Simulation summary

r2SCAN run on MnGeN2 (I-42d, tetragonal), temperature: 300 finished: share of the heat-carrying phonons' scattering that is by four-phonon collisions at 300 K by the Boltzmann equation in r2SCAN = 6.0 %, free path beyond which half of the heat is carried at 300 K by the Boltzmann equation in r2SCAN = 272.8 nm
r2SCAN+rVV10 run on WSeS (P-6m2, hexagonal), temperature: 300 finished: share of the heat-carrying phonons' scattering that is by four-phonon collisions at 300 K by the Boltzmann equation in r2SCAN = 4.0 %, free path beyond which half of the heat is carried at 300 K by the Boltzmann equation in r2SCAN = 281.5 nm
r2SCAN run on Cs4CdGa12Sb6P4 (I-43m, cubic), temperature: 300 finished: share of the heat-carrying phonons' scattering that is by four-phonon collisions at 300 K by the Boltzmann equation in r2SCAN = 6.6 %, free path beyond which half of the heat is carried at 300 K by the Boltzmann equation in r2SCAN = 96.6 nm
r2SCAN+rVV10 run on Mn3VS4 (Pm-3m, cubic), temperature: 300, grain: 20 finished: share of the heat-carrying phonons' scattering that is by four-phonon collisions at 300 K by the Boltzmann equation in r2SCAN = 18.9 %, free path beyond which half of the heat is carried at 300 K by the Boltzmann equation in r2SCAN = 148.4 nm
r2SCAN run on Ge7Se (P2/m), temperature: 300 finished: share of the heat-carrying phonons' scattering that is by four-phonon collisions at 300 K by the Boltzmann equation in r2SCAN = 12.9 %, free path beyond which half of the heat is carried at 300 K by the Boltzmann equation in r2SCAN = 63.6 nm
r2SCAN run on Ni5Al6O14 (C2/m, monoclinic), temperature: 300 finished: share of the heat-carrying phonons' scattering that is by four-phonon collisions at 300 K by the Boltzmann equation in r2SCAN = 3.5 %, free path beyond which half of the heat is carried at 300 K by the Boltzmann equation in r2SCAN = 59.2 nm
r2SCAN run on Cu6Mn2S5 (Cc, monoclinic), temperature: 300 finished: share of the heat-carrying phonons' scattering that is by four-phonon collisions at 300 K by the Boltzmann equation in r2SCAN = 18.1 %, free path beyond which half of the heat is carried at 300 K by the Boltzmann equation in r2SCAN = 20.4 nm
r2SCAN run on SrCa2Co3N3 (Cmmm, orthorhombic), temperature: 300 finished: share of the heat-carrying phonons' scattering that is by four-phonon collisions at 300 K by the Boltzmann equation in r2SCAN = 10.5 %, free path beyond which half of the heat is carried at 300 K by the Boltzmann equation in r2SCAN = 40.1 nm
r2SCAN+rVV10 run on Ru2TaIn (Fm-3m, cubic), temperature: 300 finished: share of the heat-carrying phonons' scattering that is by four-phonon collisions at 300 K by the Boltzmann equation in r2SCAN = 5.7 %, free path beyond which half of the heat is carried at 300 K by the Boltzmann equation in r2SCAN = 45.3 nm
r2SCAN run on CuHg2GaTe4 (I-42m), temperature: 300 finished: share of the heat-carrying phonons' scattering that is by four-phonon collisions at 300 K by the Boltzmann equation in r2SCAN = 25.0 %, free path beyond which half of the heat is carried at 300 K by the Boltzmann equation in r2SCAN = 27.4 nm
r2SCAN+rVV10 run on Tb4Mn3GeO14 (R-3m, rhombohedral), temperature: 300 finished: share of the heat-carrying phonons' scattering that is by four-phonon collisions at 300 K by the Boltzmann equation in r2SCAN = 13.9 %, free path beyond which half of the heat is carried at 300 K by the Boltzmann equation in r2SCAN = 43.8 nm
r2SCAN run on CuMgVO4(OH) (P212121, orthorhombic), temperature: 300 finished: share of the heat-carrying phonons' scattering that is by four-phonon collisions at 300 K by the Boltzmann equation in r2SCAN = 7.7 %, free path beyond which half of the heat is carried at 300 K by the Boltzmann equation in r2SCAN = 27.8 nm